Computed values

According to HSE06 hybrid DFT, a pair made of Hf-site Zr and a native O interstitial in baddeleyite-type hafnium dioxide (charge +1, spin 1/2, about C1 symmetry, nucleus: Zr with 8 O at 2.10 to 2.29 Å, part of the defect, 2.18 Å from the atom with the most spin) (remark: this charge is never the stable one; the sign means little, as η is near 1) has a ⁹¹Zr nuclear quadrupole coupling constant (NQCC) of 33.0 MHz and an asymmetry parameter η of 0.94.